DFT results

rev-vdW-DF2 gives the reaction Rh(acac)(cod)* → Rh(CH3C(O)CHC(CH2)O)(cod)* + H* on Rh(111) precovered with 23.5 B per nm² (1.57 nm² cell, acac: acetylacetonate, cod: 1,5-cyclooctadiene) (remark: the layer has a lower arrangement that the search missed; the surface itself rearranges; the search may have missed a lower arrangement of the layer) a r(C···H) of the scissile bond in the transition structure of 1.81 Å, a modulus of the imaginary harmonic frequency of the transition structure on a rigid slab of 412 1/cm, a q_Bader(ads) at the TS of -1.05 e and a ZPE difference between transition state and initial state of -0.15 eV.